Computed values

DFT-r2SCAN run on CdSr2Ba3O6 (space group Pmmm) (remark: doubtful: it includes the strain energy of another functional's geometry) finished: E_mix (ref. Sr5CdO6 and Ba5CdO6, both Pmmm) = 59.76 meV atom⁻¹